Compound; System; Functional; Remark; Result
reaction Ir(MeCp)(chd)* + O* → Ir(cyclo[C(CH2)CHCHCHCH])(chd)* + OH* on Ir(111) precovered with 5.0 O per nm²; 1.61 nm² cell, chd: 1,3-cyclohexadiene; harmonic transition-state theory on RPBE//rev-vdW-DF2; may be too fast, as any rise to the separated fragments isn't counted; "log10 of the forward rate constant in s⁻¹ (200 °C, per site at unit coverages) -2.1; log10 of the forward rate constant in s⁻¹ (300 °C, per site at unit coverages) 0.4; log10 of the forward rate constant in s⁻¹ (400 °C, per site at unit coverages) 2.2"
antiperovskite AlTi3N; relaxed using the r2SCAN functional; DFT-r2SCAN; the lattice has imaginary phonons at 295 K in one or more functionals; mean Fermi velocity 2.01 ×10⁵ m/s
In-Ga-O in the amorphous phase (In:Ga at. ratio 2:1); "O atom (bonded to 3 In and 1 Ga; 2.89 Å from the defect) at an O vacancy holding one H (charge +1; as H on metal; the missing O was bonded to 1 In and 2 Ga; nearest metals Ga at 2.1 Å, Ga at 2.5 Å, In at 3.1 Å, Ga at 3.2 Å and Ga at 3.6 Å)"; HSE06 on r2SCAN geometries; "such values missed their lab check; a learned potential made the glass"; quadrupole coupling C_Q of ¹⁷O 3.49 MHz
t-Hf0.5Zr0.5O2:Ga (P42/nmc) with 6.25% Ga on the cation sublattice and 1.56% charge-compensating V_O on the O sublattice; coherent with the (111) plane of the polar phase at +2% biaxial strain, in its own most stable orientation, one SQS supercell (Hf15Zr15Ga2O63); DFT (LDA); "not checked against measurements; the tetragonal cell is distorted, and is tetragonal only on average"; mean optical permittivity 5.25
the aqueous cleavage of the Si-O bond of Si(OH)F2-OH by HF with H3O⁺; 3 further explicit waters, etchant at 1 mol/L, its parts already together, associative path; ωB97M-V/SMD//B3LYP-D4; this method missed its lab check; "Gibbs energy of the reactant complex relative to the separated reactants (25 °C) 30.7 kJ/mol; Gibbs energy of the first transition state relative to the separated reactants (Si-F forms, 25 °C) 45.8 kJ/mol; Gibbs energy of the first intermediate relative to the separated reactants (adduct, 25 °C) 17.3 kJ/mol; Gibbs energy of the second transition state relative to the separated reactants (H transfer, 25 °C) 19.0 kJ/mol; Gibbs energy of the second intermediate relative to the separated reactants (adduct, 25 °C) 6.9 kJ/mol; Gibbs energy of the third transition state relative to the separated reactants (Si-O breaks, 25 °C) 22.2 kJ/mol"
short-circuited thin-film capacitor of (001)-oriented P4mm PbTiO3 contacted by the RuO2 planes of two SrRuO3(001) electrodes; 17 cation planes thick, ending in PbO, cubic perovskite SrRuO3 strained to fit the film, abrupt single-domain model, with Sr in place of all the outermost cations at its top interface, polarized toward the top interface; TASK on r2SCAN+rVV10 geometries; "not checked against measurements; carriers spilled into the film in r2SCAN+rVV10, so barriers and fields reflect a pinned band edge, not the interface; a band edge is near the Fermi level in r2SCAN+rVV10, so carriers may spill into the film in the reference capacitor"; shift of the top interface's electron barrier from the stoichiometric interface's -0.39 eV
Σ25 (710)[001] symmetric tilt grain boundary in diamond-cubic Si; -; DFT-r2SCAN; not checked against measurements; work of separation 2.37 J/m²
vacancy-compensated Be-doped Pca2₁ Hf0.5Zr0.5O2, Be on 3.12% of cation sites and vacancies on 1.56% of O sites; one Zr16Hf15BeO63 quasi-random supercell as a single-domain (111) film, equibiaxial strain of 0%, Voigt axes set with 1 on the long axis and 3 on the polarization vector counted from the fluorite structure; DFT (LDA); not checked against measurements; piezoelectric constant d33,f of a clamped film (along its normal) -1.28 pm/V
near-interface W_Ga plus H in an a-SiO2/a-InGaZnO4 stack; at a depth of 6.1 Å in amorphous InGaZnO4 from interface 1; HISS; "one site in one model; includes a wider rearrangement of the stack; an unsure charge correction; the passivant doesn't stay bonded at the defect; not checked against measurements"; passivation reaction energy (negative if exothermic) exchanging atoms with H2 molecules (Fermi level at mid-gap of amorphous InGaZnO4) -1.62 eV
Ru(0001), with a quarter layer of O in hcp hollows (2×2); "surface Ru atom (bonded to O and 9 Ru, and to O of the adsorbate; 1.1 Å below the adsorbate-free surface's top heavy atom; one of 2 alike) beside intact adsorbed butanal, coverage 0.99 per nm²"; r2SCAN ΔSCF on r2SCAN+rVV10 geometries; its lab check passed, but had no case like this; "core-level Ru 3d5/2 binding energy (from the Fermi level, calibrated to one measured line) 280.24 eV; core-level Ru 3d5/2 binding-energy shift (relative to the substrate's own line) 0.25 eV; initial-state part of the Ru 3d5/2 shift (relative to the substrate's own line) 0.28 eV; final-state (screening) part of the Ru 3d5/2 shift (relative to the substrate's own line) -0.03 eV"
InGaZnO4 in the amorphous phase; "O atom (of a hydroxyl; neighbours Ga at 1.95 Å (which has 4 O), In at 2.31 Å (5 O), In at 2.37 Å (5 O); H at 0.983 Å; 0.98 Å from the defect) at interstitial H (charge +1; as a hydroxyl; nearest metals Ga at 2.4 Å, Ga at 2.6 Å, In at 2.7 Å, In at 2.8 Å and In at 2.8 Å)"; LAK ΔSCF on r2SCAN geometries; "a learned potential made the glass; without the cell's charged background, about 0.2 eV higher per unit of positive charge"; core-level O 1s binding-energy shift (relative to its element's mean in the defect-free film) 2.07 eV
gas-phase reaction Ti(OMe)3(OEt) → Ti(OMe)3 + OEt; -; r2SCAN-D4//PBE0-D3(BJ); not checked against measurements; bond dissociation enthalpy at 298 K 393.8 kJ/mol